Computed values

HSE06 run on MgCd5S6 (space group Cm) finished: calculated minimum direct band gap = 2.444 eV
r2SCAN run on MgZn3W4O16 (space group #3) (remark: doubtful) finished: harmonic mean of the directional hole effective masses = 2.668 mₑ
r2SCAN run on barium orthogermanate (Ba2GeO4) (space group #139), uniaxial strain ε = -1% along [001] finished: frequency of the lowest Γ-point optical mode (negative values denote imaginary frequencies) = 105.2 cm^-1
MEAM (force field) run on CoPd3 (space group P4/mmm) finished: atomic volume = 13.8 Å3/atom